monoclinic ordered Lu2Se2.5S0.5 [Pm] by PET-MAD-S 1.6 (machine-learned potential) → energy of formation -2.10 eV/atom
monoclinic ScClI2 [C2/m] by r2SCAN+D3(BJ) → energy of formation -1.97 eV/atom